Simulation summary

| compound | case | method | remark | result |
|---|---|---|---|---|
| a-InGaZnO₄ (low density, 5.24 g/cc) | In atom (bonded to 6 O at 2.11 to 2.37 Å), defect-free, melt-quenched sample 1 | HSE06 on r2SCAN geometries | such values missed their lab check, which had only other elements; a learned potential made the glass | nuclear quadrupole interaction constant C_Q(¹¹⁵In) -152 MHz |
| non-crystalline In–Ga–Zn oxide with [In]:[Ga]:[Zn] = 3:1:1 | In atom (bonded to 6 O at 2.12 to 2.35 Å), defect-free, melt-quenched sample 1 | HSE06 on r2SCAN geometries | such values missed their lab check, which had only other elements; a learned potential made the glass | nuclear quadrupole interaction constant C_Q(¹¹⁵In) -126 MHz |
| amorphous In-Ga-Zn oxide (In:Ga:Zn = 3:1:2) | In atom (bonded to 5 O; 2.70 Å from the defect) at interstitial H (charge +1; as a hydroxyl; nearest metals Zn at 2.4 Å, In at 2.7 Å, In at 2.7 Å, In at 2.7 Å and Ga at 3.4 Å) | LAK on r2SCAN geometries | such values missed their lab check, which had only other elements; a learned potential made the glass | nuclear quadrupole interaction constant C_Q(¹¹⁵In) 151 MHz |
| amorphous In-Zn mixed oxide with a molar In-to-Zn ratio of 1:1 | In atom (neighbours O at 2.07, 2.09, 2.10 and 2.23 Å; H at 1.95 Å; nearest metal In at 3.11 Å; 1.95 Å from the defect) at interstitial H (charge -1; as H on metal; nearest metals In at 2.0 Å, In at 2.0 Å, Zn at 2.8 Å, In at 2.9 Å and In at 3.8 Å) | HSE06 on r2SCAN geometries | such values missed their lab check, which had only other elements; a learned potential made the glass; usually not the lowest form at this charge | nuclear quadrupole interaction constant C_Q(¹¹⁵In) -162 MHz; ηQ 0.71 |
| non-crystalline In–Ga–Zn oxide with [In]:[Ga]:[Zn] = 2:2:1 | In atom (bonded to 6 O at 2.07 to 2.62 Å), defect-free, melt-quenched sample 4 | LAK on r2SCAN geometries | such values missed their lab check, which had only other elements; a learned potential made the glass | nuclear quadrupole interaction constant C_Q(¹¹⁵In) 205 MHz |
| non-crystalline In–Ga–Zn oxide with [In]:[Ga]:[Zn] = 4:2:3 | In atom (bonded to 6 O at 2.08 to 2.37 Å), defect-free, melt-quenched sample 3 | HSE06 on r2SCAN geometries | such values missed their lab check, which had only other elements; a learned potential made the glass | nuclear quadrupole interaction constant C_Q(¹¹⁵In) -189 MHz |
| amorphous In-Zn oxide (In:Zn = 5:1) | In atom (bonded to 5 O; 3.44 Å from the defect) at an O vacancy holding one H (charge +1; as H on metal; the missing O was bonded to 3 In; nearest metals In at 2.1 Å, In at 2.3 Å, In at 2.5 Å, In at 3.1 Å and In at 3.2 Å) | r²SCAN | such values missed their lab check, which had only other elements; a learned potential made the glass | nuclear quadrupole interaction constant C_Q(¹¹⁵In) -240 MHz; ηQ 0.28 |
| amorphous In-Ga mixed oxide with a molar In-to-Ga ratio of 3:1 | In atom (bonded to 6 O; 2.76 Å from the defect) at interstitial H (charge +1; as a hydroxyl; nearest metals In at 2.8 Å, Ga at 2.9 Å, In at 2.9 Å, In at 3.1 Å and In at 3.1 Å) | LAK on r2SCAN geometries | such values missed their lab check, which had only other elements; a learned potential made the glass; includes a lasting rearrangement of the glass | nuclear quadrupole interaction constant C_Q(¹¹⁵In) -173 MHz |
| amorphous In-Ga-Zn oxide (In:Ga:Zn = 2:3:1) | In atom (bonded to 4 O at 2.05 to 2.14 Å), defect-free, quenched sample 1 | HSE06 on r2SCAN geometries | such values missed their lab check, which had only other elements; a learned potential made the glass; the sign means little, as η is near 1 | nuclear quadrupole interaction constant C_Q(¹¹⁵In) -205 MHz |
| amorphous In-Ga mixed oxide with a molar In-to-Ga ratio of 1:2 | In atom (bonded to 5 O; 2.86 Å from the defect) at interstitial H (charge +1; as a hydroxyl; nearest metals Ga at 2.5 Å, In at 2.6 Å, In at 2.6 Å, In at 2.9 Å and In at 2.9 Å) | r²SCAN | such values missed their lab check, which had only other elements; a learned potential made the glass; includes a lasting rearrangement of the glass; the sign means little, as η is near 1 | nuclear quadrupole interaction constant C_Q(¹¹⁵In) -186 MHz; ηQ 0.94 |
| non-crystalline In–Ga–Zn oxide with [In]:[Ga]:[Zn] = 3:2:1 | In atom (bonded to 5 O and 1 H; to 5 O without the defect; 1.97 Å from the defect) at an O vacancy holding one H (charge +1; as H on metal; the missing O was bonded to 2 In and 2 Ga; nearest metals Ga at 2.1 Å, In at 2.2 Å, In at 2.2 Å, Ga at 2.4 Å and In at 3.5 Å) | LAK on r2SCAN geometries | such values missed their lab check, which had only other elements; a learned potential made the glass | nuclear quadrupole interaction constant C_Q(¹¹⁵In) -209 MHz |
| amorphous form of In₂O₃ | In atom (bonded to 5 O; 2.84 Å from the defect) at interstitial H (charge -1; as a hydroxyl; nearest metals In at 2.6 Å, In at 2.7 Å, In at 2.7 Å, In at 2.8 Å and In at 2.9 Å) | HSE06 on r2SCAN geometries | such values missed their lab check, which had only other elements; a learned potential made the glass; it may ionize in a larger cell; metals trap two of the electrons, and in HSE06 such forms are almost never as stable as charge +1 | nuclear quadrupole interaction constant C_Q(¹¹⁵In) 175 MHz |
| non-crystalline In–Ga–Zn oxide with [In]:[Ga]:[Zn] = 4:1:1 | In atom (bonded to 6 O; to 5 O without the defect; 3.80 Å from the defect) at interstitial H (charge +1; as a hydroxyl; nearest metals Zn at 2.4 Å, In at 2.5 Å, In at 2.6 Å, In at 2.7 Å and In at 2.7 Å) | HSE06 on r2SCAN geometries | such values missed their lab check, which had only other elements; a learned potential made the glass | nuclear quadrupole interaction constant C_Q(¹¹⁵In) 292 MHz |
| amorphous In-Ga mixed oxide with a molar In-to-Ga ratio of 2:1 | In atom (bonded to 7 O; 2.68 Å from the defect) at interstitial H (charge -1; as a hydroxyl; nearest metals In at 2.4 Å, In at 2.6 Å, In at 2.7 Å, In at 2.8 Å and Ga at 3.1 Å) | LAK on r2SCAN geometries | such values missed their lab check, which had only other elements; a learned potential made the glass; metals trap two of the electrons, and in HSE06 such forms are almost never as stable as charge +1; the sign means little, as η is near 1 | nuclear quadrupole interaction constant C_Q(¹¹⁵In) -286 MHz |
| amorphous In-Zn mixed oxide with a molar In-to-Zn ratio of 1:2 | In atom (bonded to 6 O; 2.91 Å from the defect) at interstitial H (charge -1; as a hydroxyl; nearest metals Zn at 2.5 Å, Zn at 2.5 Å, Zn at 2.7 Å, In at 2.9 Å and Zn at 3.1 Å) | r²SCAN | such values missed their lab check, which had only other elements; a learned potential made the glass; it may ionize in a larger cell; metals trap two of the electrons, and in HSE06 such forms are almost never as stable as charge +1; includes a lasting rearrangement of the glass | nuclear quadrupole interaction constant C_Q(¹¹⁵In) 249 MHz; ηQ 0.83 |
| non-crystalline In–Ga–Zn oxide with [In]:[Ga]:[Zn] = 1:3:2 | In atom (bonded to 5 O at 2.05 to 2.18 Å), defect-free, melt-quenched sample 2 | LAK on r2SCAN geometries | such values missed their lab check, which had only other elements; a learned potential made the glass | nuclear quadrupole interaction constant C_Q(¹¹⁵In) 178 MHz |
| non-crystalline In–Ga–Zn oxide with [In]:[Ga]:[Zn] = 5:1:3 | In atom (bonded to 6 O at 2.15 to 2.28 Å), defect-free, melt-quenched sample 3 | LAK on r2SCAN geometries | such values missed their lab check, which had only other elements; a learned potential made the glass; the sign means little, as η is near 1 | nuclear quadrupole interaction constant C_Q(¹¹⁵In) -58 MHz |
| non-crystalline In–Ga–Zn oxide with [In]:[Ga]:[Zn] = 10:1:1 | In atom (with a share of the trapped electrons; neighbours O at 2.15, 2.23 and 2.29 Å; nearest metal Zn at 2.72 Å; 3.75 Å from the defect) at interstitial H (charge -1; as a hydroxyl; nearest metals Zn at 2.5 Å, In at 2.6 Å, In at 2.7 Å, In at 3.4 Å and In at 3.6 Å) | LAK on r2SCAN geometries | such values missed their lab check, which had only other elements; a learned potential made the glass; it may ionize in a larger cell; metals trap two of the electrons, and in HSE06 such forms are almost never as stable as charge +1; includes a lasting rearrangement of the glass | nuclear quadrupole interaction constant C_Q(¹¹⁵In) -289 MHz; ηQ 0.40 |
| non-crystalline In–Ga–Zn oxide with [In]:[Ga]:[Zn] = 2:1:3 | In atom (bonded to 6 O; 2.82 Å from the defect) at interstitial H (charge +1; as a hydroxyl; nearest metals Ga at 2.4 Å, In at 2.6 Å, In at 2.7 Å, In at 2.8 Å and In at 3.1 Å) | LAK on r2SCAN geometries | such values missed their lab check, which had only other elements; a learned potential made the glass | nuclear quadrupole interaction constant C_Q(¹¹⁵In) 173 MHz |
| non-crystalline In–Ga–Zn oxide with [In]:[Ga]:[Zn] = 2:1:1 | In atom (bonded to 6 O; 3.43 Å from the defect) at an O vacancy holding two H (charge 0; as two H on metals; the missing O was bonded to 1 In, 1 Ga and 2 Zn; nearest metals In at 1.9 Å, Ga at 2.0 Å, Zn at 2.1 Å, Zn at 2.2 Å and Zn at 3.6 Å) | LAK on r2SCAN geometries | such values missed their lab check, which had only other elements; a learned potential made the glass | nuclear quadrupole interaction constant C_Q(¹¹⁵In) -145 MHz |
| amorphous In-Zn mixed oxide with a molar In-to-Zn ratio of 2:1 | In atom (bonded to 5 O; to 6 O without the defect; 2.66 Å from the defect) at an O vacancy (charge +2; the missing O was bonded to 1 In and 3 Zn; nearest metals Zn at 2.0 Å, Zn at 2.0 Å, Zn at 2.3 Å, In at 2.7 Å and In at 3.3 Å) | LAK on r2SCAN geometries | such values missed their lab check, which had only other elements; a learned potential made the glass | nuclear quadrupole interaction constant C_Q(¹¹⁵In) -234 MHz |